Computed values

With r²SCAN+rVV10, we obtain for germanium-arsenic-tellurium-selenium glass (20 at.% Ge, 5 at.% As, 30 at.% Te and 45 at.% Se) (remark: a learned potential made the glass) a density of 4.708 g/cm^3, an elastic modulus (E) of 15.9 GPa, an average CN of 2.50, an average bond length of 2.502 Å and a formation energy per atom of -0.0678 eV/atom.
With r²SCAN+rVV10, we obtain for arsenic-selenium-sulfur glass (40 at.% As, 12 at.% Se and 48 at.% S) (remark: a learned potential made the glass) a density of 3.393 g/cm^3, an elastic modulus (E) of 14.3 GPa, an average CN of 2.40, an average bond length of 2.310 Å and a formation energy per atom of -0.0644 eV/atom.
With r²SCAN+rVV10, we obtain for Nb-doped TiO2 glass (9 cation % Nb) (remark: a learned potential made the glass) a density of 3.975 g/cm^3, an elastic modulus (E) of 110 GPa, an average cation coordination of 5.57, an average bond length of 1.932 Å and a formation energy per atom of -3.24 eV/atom.
With r²SCAN+rVV10, we obtain for silver-antimony-selenium glass (5 at.% Ag, 39 at.% Sb and 56 at.% Se) (remark: a learned potential made the glass) a density of 5.405 g/cm^3, an elastic modulus (E) of 19.0 GPa, an average CN of 2.75, an average bond length of 2.666 Å and a formation energy per atom of -0.167 eV/atom.
With r²SCAN+rVV10, we obtain for Ga-Si-W-In-O glass (cation ratio Ga:Si:W:In = 42:30:20:8) (remark: a learned potential made the glass) a density of 4.513 g/cm^3, an elastic modulus (E) of 62.5 GPa, an average cation coordination of 4.46, an average bond length of 1.825 Å and a formation energy per atom of -2.30 eV/atom.
With r²SCAN+rVV10, we obtain for amorphous Si52La31B17 oxynitride with 40% N (remark: a learned potential made the glass) a density of 4.089 g/cm^3, an elastic modulus (E) of 98.1 GPa, an average cation coordination of 4.78, an average bond length of 2.059 Å and a formation energy per atom of -2.41 eV/atom.
Calculations on glassy iron-cobalt-silicon-boron (60 at.% Fe, 20 at.% Co, 6 at.% Si and 14 at.% B) with r²SCAN (remark: a learned potential made the glass) yield a density of 7.461 g/cm^3, an average CN of 12.3, an average bond length of 2.490 Å and a formation energy per atom of -0.00970 eV/atom.
With r²SCAN+rVV10, we obtain for silver-germanium-tellurium-sulfur glass (21 at.% Ag, 23 at.% Ge, 26 at.% Te and 30 at.% S) (remark: a learned potential made the glass) a density of 5.233 g/cm^3, an elastic modulus (E) of 30.3 GPa, an average CN of 3.64, an average bond length of 2.603 Å and a formation energy per atom of -0.0980 eV/atom.
With r²SCAN, we obtain for glassy iron-cobalt-tantalum (60 at.% Fe, 29 at.% Co and 11 at.% Ta) (remark: a learned potential made the glass) a density of 9.482 g/cm^3, an average CN of 12.7, an average bond length of 2.611 Å and a formation energy per atom of 0.0649 eV/atom.
With a learned potential, we obtain for Ta16.1Si14.3Y5.4O38.5N25.7 glass a density of 5.771 g/cm^3, an atomic density of 72.82 atoms/nm³ and a mean coordination of the cations of 4.977.
With r²SCAN+rVV10, we obtain for amorphous Si51K28Na16Li5 oxide (remark: a learned potential made the glass) a density of 2.384 g/cm^3, an elastic modulus (E) of 42.6 GPa, an average cation coordination of 4.79, an average bond length of 2.215 Å and a formation energy per atom of -2.71 eV/atom.
Calculations on Si19.8Al8.8Y8.1O60.2N3.2 glass with r²SCAN+rVV10 (remark: a learned potential made the glass) yield a density of 3.158 g/cm^3, an elastic modulus (E) of 89.1 GPa, an average cation coordination of 4.59, an average bond length of 1.883 Å and a formation energy per atom of -3.11 eV/atom.
Calculations on amorphous Zn51Si23W20Ga6 oxide with r²SCAN+rVV10 (remark: a learned potential made the glass) yield a density of 4.806 g/cm^3, an elastic modulus (E) of 60.7 GPa, an average cation coordination of 4.28, an average bond length of 1.856 Å and a formation energy per atom of -2.15 eV/atom.
Calculations on B-Si-Li-O glass (cation ratio B:Si:Li = 42:33:25) with r²SCAN+rVV10 (remark: a learned potential made the glass) yield a density of 2.206 g/cm^3, an elastic modulus (E) of 53.7 GPa, an average cation coordination of 3.65, an average bond length of 1.641 Å and a formation energy per atom of -2.69 eV/atom.
With r²SCAN+rVV10, we obtain for Nb-Zr-O glass (cation ratio Nb:Zr = 50:50) (remark: a learned potential made the glass) a density of 4.972 g/cm^3, an elastic modulus (E) of 102 GPa, an average cation coordination of 6.20, an average bond length of 2.066 Å and a formation energy per atom of -3.22 eV/atom.
Calculations on Si23.8Y8.4Al6.1O46.3N15.4 glass with r²SCAN+rVV10 (remark: a learned potential made the glass) yield a density of 3.313 g/cm^3, an elastic modulus (E) of 116 GPa, an average cation coordination of 4.53, an average bond length of 1.893 Å and a formation energy per atom of -2.69 eV/atom.